Relaxed structures from a DFT study of C2H5 adsorbed on Ir(111) precovered with 2.9 PF3 per nm²

They can include metastable forms and reference structures, such as a clean host or a free molecule. Learned potentials proposed many of the starting structures, and made any amorphous part.

A slab (C2F9H5Ir96P3), relaxed in rev-vdW-DF2 with the first 64 atoms held:
115
Lattice="10.9144 0 0 -5.4572 9.4522 0 0 0 27.5" pbc="T T F"
Ir 1.364 0.788 6
Ir 4.093 0.788 6
Ir 6.822 0.788 6
Ir 9.55 0.788 6
Ir 0 3.151 6
Ir 2.729 3.151 6
Ir 5.457 3.151 6
Ir 8.186 3.151 6
Ir -1.364 5.514 6
Ir 1.364 5.514 6
Ir 4.093 5.514 6
Ir 6.822 5.514 6
Ir -2.729 7.877 6
Ir 0 7.877 6
Ir 2.729 7.877 6
Ir 5.457 7.877 6
Ir 0 0 8.228
Ir 2.729 0 8.228
Ir 5.457 0 8.228
Ir 8.186 0 8.228
Ir -1.364 2.363 8.228
Ir 1.364 2.363 8.228
Ir 4.093 2.363 8.228
Ir 6.822 2.363 8.228
Ir -2.729 4.726 8.228
Ir 0 4.726 8.228
Ir 2.729 4.726 8.228
Ir 5.457 4.726 8.228
Ir -4.093 7.089 8.228
Ir -1.364 7.089 8.228
Ir 1.364 7.089 8.228
Ir 4.093 7.089 8.228
Ir 0 1.575 10.456
Ir 2.729 1.575 10.456
Ir 5.457 1.575 10.456
Ir 8.186 1.575 10.456
Ir -1.364 3.938 10.456
Ir 1.364 3.938 10.456
Ir 4.093 3.938 10.456
Ir 6.822 3.938 10.456
Ir -2.729 6.301 10.456
Ir 0 6.301 10.456
Ir 2.729 6.301 10.456
Ir 5.457 6.301 10.456
Ir -4.093 8.665 10.456
Ir -1.364 8.665 10.456
Ir 1.364 8.665 10.456
Ir 4.093 8.665 10.456
Ir 1.364 0.788 12.684
Ir 4.093 0.788 12.684
Ir 6.822 0.788 12.684
Ir 9.55 0.788 12.684
Ir 0 3.151 12.684
Ir 2.729 3.151 12.684
Ir 5.457 3.151 12.684
Ir 8.186 3.151 12.684
Ir -1.364 5.514 12.684
Ir 1.364 5.514 12.684
Ir 4.093 5.514 12.684
Ir 6.822 5.514 12.684
Ir -2.729 7.877 12.684
Ir 0 7.877 12.684
Ir 2.729 7.877 12.684
Ir 5.457 7.877 12.684
Ir 5.464 0.006 14.907
Ir -1.36 2.361 14.893
Ir 1.369 2.372 14.911
Ir 4.102 2.358 14.904
Ir 6.818 2.353 14.906
Ir -2.722 4.734 14.911
Ir 0.01 4.72 14.906
Ir 2.722 4.716 14.911
Ir 5.46 4.726 14.893
Ir -4.081 7.082 14.905
Ir -1.367 7.077 14.908
Ir 1.368 7.084 14.893
Ir 4.098 7.097 14.912
Ir -2.726 9.449 14.893
Ir 2.74 9.444 14.905
Ir 5.453 9.443 14.911
Ir 0.003 1.571 17.064
Ir 2.743 1.551 17.065
Ir 8.193 1.585 17.062
Ir -1.362 3.91 17.065
Ir 4.123 3.936 17.065
Ir 6.824 3.926 17.062
Ir 0.022 6.314 17.067
Ir 2.732 6.294 17.065
Ir 5.458 6.276 17.064
Ir 1.36 8.649 17.065
Ir -4.066 8.675 17.066
Ir -1.353 8.672 17.058
Ir 5.463 1.576 17.232
Ir 1.373 3.931 17.309
Ir -2.721 6.297 17.306
Ir 4.098 8.66 17.297
C 5.427 1.48 19.369
P 1.383 3.925 19.46
P -2.714 6.298 19.458
P 4.106 8.672 19.451
H 5.947 0.545 19.629
H 4.367 1.357 19.64
H 7.109 2.785 19.856
H 5.522 3.606 19.867
C 6.041 2.661 20.097
F 8.61 0.206 20.224
F 0.399 2.974 20.236
F 2.702 3.538 20.228
F -2.018 5.115 20.23
F 1.066 5.253 20.241
F 6.832 6.277 20.237
F 3.736 7.359 20.234
F -2.041 7.489 20.234
F 5.435 9.019 20.218
H 5.968 2.503 21.19

A slab (C2F9H5Ir96P3), relaxed in rev-vdW-DF2 with the first 64 atoms held:
115
Lattice="10.9144 0 0 -5.4572 9.4522 0 0 0 27.5" pbc="T T F"
Ir 1.364 0.788 6
Ir 4.093 0.788 6
Ir 6.822 0.788 6
Ir 9.55 0.788 6
Ir 0 3.151 6
Ir 2.729 3.151 6
Ir 5.457 3.151 6
Ir 8.186 3.151 6
Ir -1.364 5.514 6
Ir 1.364 5.514 6
Ir 4.093 5.514 6
Ir 6.822 5.514 6
Ir -2.729 7.877 6
Ir 0 7.877 6
Ir 2.729 7.877 6
Ir 5.457 7.877 6
Ir 0 0 8.228
Ir 2.729 0 8.228
Ir 5.457 0 8.228
Ir 8.186 0 8.228
Ir -1.364 2.363 8.228
Ir 1.364 2.363 8.228
Ir 4.093 2.363 8.228
Ir 6.822 2.363 8.228
Ir -2.729 4.726 8.228
Ir 0 4.726 8.228
Ir 2.729 4.726 8.228
Ir 5.457 4.726 8.228
Ir -4.093 7.089 8.228
Ir -1.364 7.089 8.228
Ir 1.364 7.089 8.228
Ir 4.093 7.089 8.228
Ir 0 1.575 10.456
Ir 2.729 1.575 10.456
Ir 5.457 1.575 10.456
Ir 8.186 1.575 10.456
Ir -1.364 3.938 10.456
Ir 1.364 3.938 10.456
Ir 4.093 3.938 10.456
Ir 6.822 3.938 10.456
Ir -2.729 6.301 10.456
Ir 0 6.301 10.456
Ir 2.729 6.301 10.456
Ir 5.457 6.301 10.456
Ir -4.093 8.665 10.456
Ir -1.364 8.665 10.456
Ir 1.364 8.665 10.456
Ir 4.093 8.665 10.456
Ir 1.364 0.788 12.684
Ir 4.093 0.788 12.684
Ir 6.822 0.788 12.684
Ir 9.55 0.788 12.684
Ir 0 3.151 12.684
Ir 2.729 3.151 12.684
Ir 5.457 3.151 12.684
Ir 8.186 3.151 12.684
Ir -1.364 5.514 12.684
Ir 1.364 5.514 12.684
Ir 4.093 5.514 12.684
Ir 6.822 5.514 12.684
Ir -2.729 7.877 12.684
Ir 0 7.877 12.684
Ir 2.729 7.877 12.684
Ir 5.457 7.877 12.684
Ir 0.005 0.008 14.912
Ir -1.353 2.355 14.905
Ir 1.36 2.353 14.911
Ir 4.095 2.36 14.893
Ir 6.828 2.369 14.907
Ir 0.005 4.724 14.893
Ir 2.734 4.735 14.911
Ir 5.466 4.721 14.904
Ir 8.182 4.716 14.906
Ir -4.09 7.089 14.893
Ir -1.358 7.097 14.91
Ir 1.375 7.083 14.906
Ir 4.087 7.079 14.911
Ir -2.717 9.445 14.905
Ir -0.002 9.44 14.908
Ir 2.732 9.448 14.893
Ir 2.755 1.586 17.066
Ir 5.469 1.583 17.058
Ir 8.182 1.56 17.065
Ir -1.358 3.948 17.062
Ir 1.368 3.934 17.064
Ir 4.107 3.914 17.065
Ir -2.726 6.29 17.062
Ir 0.002 6.273 17.065
Ir 5.487 6.299 17.065
Ir -4.092 8.639 17.064
Ir 1.386 8.678 17.067
Ir 4.096 8.657 17.064
Ir 6.828 3.939 17.232
Ir 0.005 1.571 17.297
Ir 2.737 6.295 17.308
Ir -1.356 8.661 17.306
C 6.795 3.841 19.369
P 0.013 1.582 19.45
P 2.749 6.289 19.46
P -1.349 8.66 19.457
H 7.308 2.902 19.627
H 5.734 3.727 19.642
H -2.426 5.132 19.853
H 6.908 5.966 19.87
C 7.42 5.017 20.097
F 10.557 0.269 20.233
F 4.781 0.399 20.234
F 1.341 1.928 20.219
F -0.941 2.568 20.225
F 1.769 5.335 20.237
F 4.07 5.906 20.227
F -0.652 7.477 20.229
F 2.428 7.617 20.24
F -2.717 8.638 20.237
H 7.346 4.859 21.189

A slab (C2F9H5Ir96P3), relaxed in rev-vdW-DF2 with the first 64 atoms held:
115
Lattice="10.9144 0 0 -5.4572 9.4522 0 0 0 27.5" pbc="T T F"
Ir 1.364 0.788 6
Ir 4.093 0.788 6
Ir 6.822 0.788 6
Ir 9.55 0.788 6
Ir 0 3.151 6
Ir 2.729 3.151 6
Ir 5.457 3.151 6
Ir 8.186 3.151 6
Ir -1.364 5.514 6
Ir 1.364 5.514 6
Ir 4.093 5.514 6
Ir 6.822 5.514 6
Ir -2.729 7.877 6
Ir 0 7.877 6
Ir 2.729 7.877 6
Ir 5.457 7.877 6
Ir 0 0 8.228
Ir 2.729 0 8.228
Ir 5.457 0 8.228
Ir 8.186 0 8.228
Ir -1.364 2.363 8.228
Ir 1.364 2.363 8.228
Ir 4.093 2.363 8.228
Ir 6.822 2.363 8.228
Ir -2.729 4.726 8.228
Ir 0 4.726 8.228
Ir 2.729 4.726 8.228
Ir 5.457 4.726 8.228
Ir -4.093 7.089 8.228
Ir -1.364 7.089 8.228
Ir 1.364 7.089 8.228
Ir 4.093 7.089 8.228
Ir 0 1.575 10.456
Ir 2.729 1.575 10.456
Ir 5.457 1.575 10.456
Ir 8.186 1.575 10.456
Ir -1.364 3.938 10.456
Ir 1.364 3.938 10.456
Ir 4.093 3.938 10.456
Ir 6.822 3.938 10.456
Ir -2.729 6.301 10.456
Ir 0 6.301 10.456
Ir 2.729 6.301 10.456
Ir 5.457 6.301 10.456
Ir -4.093 8.665 10.456
Ir -1.364 8.665 10.456
Ir 1.364 8.665 10.456
Ir 4.093 8.665 10.456
Ir 1.364 0.788 12.684
Ir 4.093 0.788 12.684
Ir 6.822 0.788 12.684
Ir 9.55 0.788 12.684
Ir 0 3.151 12.684
Ir 2.729 3.151 12.684
Ir 5.457 3.151 12.684
Ir 8.186 3.151 12.684
Ir -1.364 5.514 12.684
Ir 1.364 5.514 12.684
Ir 4.093 5.514 12.684
Ir 6.822 5.514 12.684
Ir -2.729 7.877 12.684
Ir 0 7.877 12.684
Ir 2.729 7.877 12.684
Ir 5.457 7.877 12.684
Ir 2.734 0.002 14.908
Ir 8.19 0.006 14.913
Ir 1.372 2.358 14.913
Ir 4.093 2.356 14.907
Ir 6.832 2.359 14.914
Ir 9.547 2.358 14.912
Ir -2.722 4.721 14.883
Ir 0.003 4.731 14.913
Ir 2.734 4.724 14.883
Ir 5.463 4.731 14.914
Ir -1.356 7.081 14.913
Ir 1.361 7.082 14.913
Ir 4.104 7.083 14.913
Ir 6.821 7.079 14.91
Ir -5.453 9.448 14.882
Ir 0.007 9.447 14.882
Ir 0.025 1.563 17.066
Ir 5.456 1.56 17.064
Ir -1.363 3.939 17.069
Ir 1.39 3.919 17.064
Ir 4.086 3.928 17.067
Ir 6.841 3.929 17.067
Ir -2.717 6.288 17.066
Ir 2.74 6.287 17.065
Ir -4.088 8.675 17.062
Ir -1.35 8.667 17.067
Ir 1.363 8.667 17.066
Ir 4.115 8.656 17.065
Ir 2.745 1.569 17.234
Ir 8.2 1.565 17.311
Ir 0.014 6.291 17.308
Ir 5.471 6.292 17.309
C 2.697 1.472 19.37
P 8.23 1.554 19.461
P 0.01 6.297 19.459
P 5.483 6.308 19.46
H 3.136 0.496 19.634
H 1.629 1.44 19.637
H 4.483 2.626 19.871
H 2.975 3.584 19.853
C 3.405 2.6 20.098
F 9.075 0.462 20.218
F 8.768 2.815 20.233
F 0.604 5.065 20.237
F 6.149 5.112 20.237
F 4.116 6.335 20.24
F -1.358 6.4 20.231
F 0.779 7.432 20.232
F 6.192 7.485 20.223
F 6.885 1.371 20.255
H 3.302 2.461 21.191

A slab (C2F9H5Ir96P3), relaxed in rev-vdW-DF2 with the first 64 atoms held:
115
Lattice="10.9144 0 0 -5.4572 9.4522 0 0 0 27.5" pbc="T T F"
Ir 1.364 0.788 6
Ir 4.093 0.788 6
Ir 6.822 0.788 6
Ir 9.55 0.788 6
Ir 0 3.151 6
Ir 2.729 3.151 6
Ir 5.457 3.151 6
Ir 8.186 3.151 6
Ir -1.364 5.514 6
Ir 1.364 5.514 6
Ir 4.093 5.514 6
Ir 6.822 5.514 6
Ir -2.729 7.877 6
Ir 0 7.877 6
Ir 2.729 7.877 6
Ir 5.457 7.877 6
Ir 0 0 8.228
Ir 2.729 0 8.228
Ir 5.457 0 8.228
Ir 8.186 0 8.228
Ir -1.364 2.363 8.228
Ir 1.364 2.363 8.228
Ir 4.093 2.363 8.228
Ir 6.822 2.363 8.228
Ir -2.729 4.726 8.228
Ir 0 4.726 8.228
Ir 2.729 4.726 8.228
Ir 5.457 4.726 8.228
Ir -4.093 7.089 8.228
Ir -1.364 7.089 8.228
Ir 1.364 7.089 8.228
Ir 4.093 7.089 8.228
Ir 0 1.575 10.456
Ir 2.729 1.575 10.456
Ir 5.457 1.575 10.456
Ir 8.186 1.575 10.456
Ir -1.364 3.938 10.456
Ir 1.364 3.938 10.456
Ir 4.093 3.938 10.456
Ir 6.822 3.938 10.456
Ir -2.729 6.301 10.456
Ir 0 6.301 10.456
Ir 2.729 6.301 10.456
Ir 5.457 6.301 10.456
Ir -4.093 8.665 10.456
Ir -1.364 8.665 10.456
Ir 1.364 8.665 10.456
Ir 4.093 8.665 10.456
Ir 1.364 0.788 12.684
Ir 4.093 0.788 12.684
Ir 6.822 0.788 12.684
Ir 9.55 0.788 12.684
Ir 0 3.151 12.684
Ir 2.729 3.151 12.684
Ir 5.457 3.151 12.684
Ir 8.186 3.151 12.684
Ir -1.364 5.514 12.684
Ir 1.364 5.514 12.684
Ir 4.093 5.514 12.684
Ir 6.822 5.514 12.684
Ir -2.729 7.877 12.684
Ir 0 7.877 12.684
Ir 2.729 7.877 12.684
Ir 5.457 7.877 12.684
Ir 0.007 0.009 14.908
Ir 5.463 0.005 14.904
Ir -1.349 2.359 14.909
Ir 1.356 2.359 14.91
Ir 4.107 2.359 14.908
Ir 6.815 2.357 14.908
Ir -2.724 4.718 14.891
Ir 0.006 4.733 14.907
Ir 2.731 4.718 14.892
Ir 5.462 4.735 14.906
Ir -1.35 7.083 14.908
Ir 1.356 7.081 14.912
Ir 4.107 7.083 14.91
Ir 6.814 7.082 14.912
Ir -2.727 9.444 14.89
Ir 2.735 9.443 14.892
Ir 2.758 1.56 17.061
Ir 8.19 1.563 17.064
Ir -1.378 3.94 17.064
Ir 1.395 3.929 17.065
Ir 4.089 3.928 17.064
Ir 6.842 3.92 17.061
Ir -2.717 6.287 17.066
Ir 2.738 6.287 17.068
Ir -4.062 8.66 17.064
Ir -1.368 8.671 17.064
Ir 1.384 8.67 17.061
Ir 4.081 8.662 17.062
Ir 5.475 1.563 17.223
Ir 0.014 1.566 17.301
Ir 0.01 6.292 17.302
Ir 5.468 6.29 17.295
C 5.386 1.557 19.362
P 5.488 6.287 19.449
P 0.021 1.566 19.453
P 0.015 6.297 19.455
H 4.741 0.707 19.631
H 4.848 2.48 19.625
H 7.367 2.337 19.842
H 7.264 0.552 19.853
C 6.718 1.481 20.085
F 10.232 0.39 20.229
F 1.39 1.548 20.228
F -0.651 2.759 20.23
F 5.866 4.966 20.218
F 1.014 5.362 20.23
F -1.296 5.909 20.234
F 4.169 6.623 20.237
F 6.456 7.262 20.216
F 0.333 7.632 20.226
H 6.549 1.498 21.179

A slab (F9Ir96P3), relaxed in rev-vdW-DF2 with the first 64 atoms held:
108
Lattice="10.9144 0 0 -5.4572 9.4522 0 0 0 27.5" pbc="T T F"
Ir 1.364 0.788 6
Ir 4.093 0.788 6
Ir 6.822 0.788 6
Ir 9.55 0.788 6
Ir 0 3.151 6
Ir 2.729 3.151 6
Ir 5.457 3.151 6
Ir 8.186 3.151 6
Ir -1.364 5.514 6
Ir 1.364 5.514 6
Ir 4.093 5.514 6
Ir 6.822 5.514 6
Ir -2.729 7.877 6
Ir 0 7.877 6
Ir 2.729 7.877 6
Ir 5.457 7.877 6
Ir 0 0 8.228
Ir 2.729 0 8.228
Ir 5.457 0 8.228
Ir 8.186 0 8.228
Ir -1.364 2.363 8.228
Ir 1.364 2.363 8.228
Ir 4.093 2.363 8.228
Ir 6.822 2.363 8.228
Ir -2.729 4.726 8.228
Ir 0 4.726 8.228
Ir 2.729 4.726 8.228
Ir 5.457 4.726 8.228
Ir -4.093 7.089 8.228
Ir -1.364 7.089 8.228
Ir 1.364 7.089 8.228
Ir 4.093 7.089 8.228
Ir 0 1.575 10.456
Ir 2.729 1.575 10.456
Ir 5.457 1.575 10.456
Ir 8.186 1.575 10.456
Ir -1.364 3.938 10.456
Ir 1.364 3.938 10.456
Ir 4.093 3.938 10.456
Ir 6.822 3.938 10.456
Ir -2.729 6.301 10.456
Ir 0 6.301 10.456
Ir 2.729 6.301 10.456
Ir 5.457 6.301 10.456
Ir -4.093 8.665 10.456
Ir -1.364 8.665 10.456
Ir 1.364 8.665 10.456
Ir 4.093 8.665 10.456
Ir 1.364 0.788 12.684
Ir 4.093 0.788 12.684
Ir 6.822 0.788 12.684
Ir 9.55 0.788 12.684
Ir 0 3.151 12.684
Ir 2.729 3.151 12.684
Ir 5.457 3.151 12.684
Ir 8.186 3.151 12.684
Ir -1.364 5.514 12.684
Ir 1.364 5.514 12.684
Ir 4.093 5.514 12.684
Ir 6.822 5.514 12.684
Ir -2.729 7.877 12.684
Ir 0 7.877 12.684
Ir 2.729 7.877 12.684
Ir 5.457 7.877 12.684
Ir -1.353 2.361 14.893
Ir 1.366 2.372 14.911
Ir 4.089 2.365 14.887
Ir 6.832 2.363 14.895
Ir -2.719 4.739 14.911
Ir 0.009 4.721 14.908
Ir 2.721 4.721 14.91
Ir 5.459 4.733 14.897
Ir -4.082 7.083 14.909
Ir -1.371 7.074 14.912
Ir 1.371 7.081 14.893
Ir 4.099 7.097 14.915
Ir -2.733 9.447 14.898
Ir 0.005 9.444 14.896
Ir 2.745 9.442 14.908
Ir 5.453 9.442 14.915
Ir 0.005 1.571 17.066
Ir 2.758 1.554 17.072
Ir 5.465 1.573 17.078
Ir 8.183 1.589 17.067
Ir -1.36 3.908 17.068
Ir 4.127 3.924 17.067
Ir 6.822 3.916 17.069
Ir 0.023 6.314 17.07
Ir 2.73 6.297 17.066
Ir 5.457 6.272 17.068
Ir -4.063 8.677 17.07
Ir -1.343 8.678 17.065
Ir 1.353 8.66 17.071
Ir 1.378 3.93 17.308
Ir -2.72 6.296 17.299
Ir 4.099 8.661 17.296
P 1.404 3.926 19.463
P -2.725 6.272 19.455
P 4.095 8.674 19.453
F 8.617 0.227 20.215
F 0.468 2.932 20.239
F 2.744 3.604 20.215
F -2.04 5.075 20.211
F 1.028 5.241 20.237
F 6.817 6.253 20.222
F -2.047 7.45 20.241
F 3.696 7.366 20.227
F 5.43 8.992 20.22
